Calculated properties

Task: estimate the ωB97M-V/SMD//B3LYP-D4 with no outer waters result for [Bi(NH₃)(H₂O)₇]³⁺(aq) (dodecahedral geometry, singlet state).
Answer: bismuth–ammonia Wiberg bond order 0.43, minimum Bi–water Wiberg bond order 0.16 and WBI_max(Bi–OH₂) 0.24